First-principles data

HSE06 on r²SCAN geometries gives an O atom (bonded to 2 In and 1 Ga; 3.98 Å from the defect) at an O vacancy (charge 0; the missing O was bonded to 2 Ga and 1 Zn; nearest metals Ga at 1.3 Å, Zn at 1.9 Å, Ga at 2.5 Å, Ga at 3.1 Å and Zn at 3.4 Å) in InGaZnO4 (amorphous) (remark: such values missed their lab check; a learned potential made the glass) a C_Q(¹⁷O) of 4.12 MHz.